hydroxylated α-cristobalite SiO2(101) with 4.9 single silanols per nm², reaction O-SiH2(NEt2)* → O-SiH2(NHEt)* + CH2=CH2 (alkene elimination; following O-H* + SiH2(NEt2)2 → O-SiH2(NEt2)* + HNEt2; the grafted Si is bonded to one O of the surface), 1.63 nm² supercell
functional: ωB97M-V//r2SCAN+rVV10 with a CCSD(T) cluster correction
remark: not checked against measurements
net reaction energy to the desorbed, separated products: 0.79 eV
E_rxn, adsorbed final state, no desorption: 0.79 eV
ΔE_des of the gaseous product: 0.00 eV